First-principles data

At the DFT (LDA) level, Y₂Sc₃AlN₆ [P3m1, trigonal] (+1% equibiaxial strain in (0001)) shows a volume of 11.6 Å³ per atom. At the DFT-PBE level, a two-dimensional crystal of GeBiGaSe₄ (in the GeBiSbSe₄ lattice) shows an ionization potential of 5.60 eV. According to DFT-PBEsol, Y₂Mn₂O₇ [Fd3̄m, cubic] (+1.5% equibiaxial strain in (001)) (remark: doubtful) has a hole eff. mass (directional harmonic avg.) of 1.925 m₀. At the DFT-PBEsol level, HfTiCu₂Ge₂ [Cmcm, orthorhombic] shows a volume of 15.0 Å³ per atom. According to SevenNet-l3i5 (machine-learned potential), AgBiS₂ [R3̄m, rhombohedral] (remark: without LO-TO splitting) has a maximum zone-center phonon frequency (no LO-TO splitting) of 239 cm-1. According to SCAN, Hf3Mo2N5 [R-3m] (remark: doubtful: it includes the strain energy of another functional's geometry) has a formation energy per atom of -1.27 eV atom⁻¹. According to DFT-PBE, Fe2PtPd2Ni3 [Pmm2] (on the lattice of Fe2CoPd2Ni3) has an average DOS within approximately ±0.2 eV of the Fermi level of 0.817 states/eV per atom, a spin polarization near E_F of -63.13 % and a largest atomic spin magnetic moment of 3.081 μB. At the MACE-MPA-0 (machine-learned potential) level, Cr₆CdGe [Pm3̄, cubic] shows a formation energy per atom of 0.25 eV atom⁻¹.